DFT results

With vdW-DF3-opt2, we obtain for 1T-titanium(IV) telluride an average DOS within approximately ±0.4 eV of the Fermi level of 0.538 states/eV per atom.
With HISS, we obtain for a (110)-oriented Co4ZnGa3 surface in P4/mmm (t_film = 4.0 Å) an average DOS within approximately ±0.2 eV of the Fermi level of 0.202 states/eV per atom, a spin polarization near EF of 16.94 % and a maximum local spin moment of 1.863 μB.
Calculations on Se_Br in Ba2HFBr2 in P-4m2 (substitution level 1/8) with AM05 yield a total spin magnetic moment of the cell of 1 μB and a maximum local spin moment of 0.646 μB.
Calculations on Pb2SiGeO6 in Fm-3m with MACE-MPA-0 (machine-learned potential) yield a compression modulus of 167 GPa.
Calculations on Ru_Pt in pyrite-type platinum dinitride (substitution level 1/8) with PBEsol (remark: doubtful: the moment doesn't fit the electron count, so bands are partly filled on this k-mesh) yield a total spin magnetic moment of the cell of 0.713 μB and a maximum local spin moment of 0.411 μB.
Calculations on a (100)-oriented CaPtGeSi2 surface in I4mm (t_film = 8.5 Å) with r2SCAN (remark: doubtful) yield an average DOS within approximately ±0.2 eV of the Fermi level of 0.319 states/eV per atom.
Calculations on Au3Cu7 in C2/m with PBEsol yield an average volume per atom of 13.1 Å³/atom.
Calculations on N substituting for S (next to 2 Mo and 1 Ta) in a sheet of TaMoS2Se2 (1 in 12) with r²SCAN+SOC (remark: doubtful) yield an electron work function of 5.94 eV.
With HSEsol, we obtain for Br_Cl in Fr2NaTlCl6 in Fm-3m (16.7% Br substitution) a computed largest gap near EF of 2.707 eV and a computed HOMO-LUMO gap of 2.707 eV.
With HSE06, we obtain for a (0001)-oriented TaNb2Co9 surface in R-3m (t_film = 12.3 Å) an average DOS within approximately ±0.2 eV of the Fermi level of 0.290 states/eV per atom, a spin polarization near EF of -6.92 % and a maximum local spin moment of 1.783 μB.
With LDA, we obtain for Co_Ni (next to 12 Ni) in Ni7Sn in Fm-3m (substitution level 1/28) an average DOS within approximately ±0.4 eV of the Fermi level of 1.405 states/eV per atom, a spin polarization near EF of -29.34 %, a total spin magnetic moment of the cell of 9.553 μB and a maximum local spin moment of 1.735 μB.
Calculations on a (110)-oriented Co2Ni3 surface in I4/mmm (t_film = 5.2 Å) with HSE06 (remark: doubtful: it includes the strain energy of another functional's geometry) yield a γ_surf of 1.55 J/m^2.